According to r²SCAN, Mn2CoPt2Fe3 (Amm2) has a mean atomic volume of 13.3 Å3/atom.